We ran DFT (r2SCAN) on Ti3Ni4Be5 in C2/m and found that its net moment is 0.1 μB/atom.